Calculated properties

[r²SCAN] Ge3SeS5 (#9): electronic permittivity by r2SCAN = 4.81
[r²SCAN] Be4NpN4 (#87): largest atomic moment = 2.68 μB, magnetisation = 0.46 T, size of the spin polarisation at Fermi level = 100 %, lead of parallel spins over the best other order = 1 meV per magnetic atom
[HSE06 under pressure (with r2SCAN+rVV10's cells and pressures)] Ba2ScGaTe5 (#36): least direct HSE06 gap's slope with the logarithm of the volume = 1.88 eV
[r²SCAN] Be4AlPS4 (I-4): density = 2.36 g/cm³, cohesive energy = 4.42 eV/atom
[LAK] K3P (#194): volume = 34 Å³/atom
[DFT (HSE06)] CdNi2O3 (#164), start: HSE06: band gap of the HSE06 run from which G0W0 starts = 2.30 eV
[r²SCAN] La2PtSi3 (Fmmm): formation energy = -1.1 eV/atom
[r2SCAN linear response] KFeO2 (#122): magnon bandwidth by linear response = 172 meV, Curie-Weiss temperature by linear response = -1422 K, magnon speed by linear response = 52.2 km/s
[evGW0] IrSeBr (#62): computed band gap = 0.8 eV
[r²SCAN] KCd4P3 (#38): magnetic moment = 0.0 μB/atom
[r2SCAN+rVV10] NaCr3S3 (#176): largest atomic moment = 3.00 μB, magnetisation = 0.00 T, lead of parallel spins over the best other order = -355 meV per magnetic atom
[HSE06] CuNiTe2O8 (#14): formation energy = -1.0 eV/atom
[PBE] Li3Si (P63/mmc): magnetic moment = 0.0 μB/atom
[r²SCAN] CoIBr (#24): density = 4.39 g/cm³, cohesive energy = 2.90 eV/atom
[r²SCAN] YPdAs (#62): volume = 19 Å³/atom
[PBE] MnRhGe (Ima2): largest atomic moment = 3.59 μB, magnetisation = 1.01 T, size of the spin polarisation at Fermi level = 51 %, lead of parallel spins over the best other order = 48 meV per magnetic atom
[r2SCANh] TiVF6 (#225): computed band gap = 1.3 eV
[an optimally tuned hybrid (PBE-based, with a spin-orbit correction)] vacancy-ordered double perovskite Cs2SnBr6: computed excess of the least direct gap over the band gap, by the optimally tuned hybrid = 0.00 eV
[r2SCAN+U] CoMn2F6 (#10): largest atomic moment = 4.29 μB, magnetisation = 0.72 T, lead of parallel spins over the best other order = -14 meV per magnetic atom
[PBE] BaZnSi2O6 (I4/m): density = 4.18 g/cm³, energy above competing phases = 54 meV/atom, cohesive energy = 5.67 eV/atom
[r²SCAN] TiVN2 (#141), spin-unpolarized: volume = 9 Å³/atom
[optB86b-vdW] Y4PdBr5 (#12) (remark: the crystal is unstable): energy to give off solid Br = 1.63 eV per Br atom
[r²SCAN] alpha-Na2S2 (#189): density = 2.05 g/cm³, energy above competing phases = -13 meV/atom, cohesive energy = 3.02 eV/atom [experiment: density = 2.01 g/cm³ (α, Na2O2 type)]
[HSE06] KLaHg2O4 (#12): computed least direct gap = 4.10 eV
[r²SCAN] NbPd2 (#71): bulk modulus = 212 GPa
[r²SCAN] HfTiBi (#139): formation energy = -0.2 eV/atom
[r2SCAN+rVV10] BaCrCl4 (#140): computed band gap = 2.0 eV
[r²SCAN] BaPd4Ag (Cmmm): magnetic moment = 0.0 μB/atom
[HSE06] CaSc2ON2 (#139): computed band gap = 1.5 eV
[r²SCAN] Cs2BiCl5 (#12): formation energy = -1.8 eV/atom
[PBE] CeNiBN (#129): formation energy = -1.0 eV/atom
[r2SCAN+D4] (C2H3N3)2(I2) (#2): formation energy = 0.0 eV/atom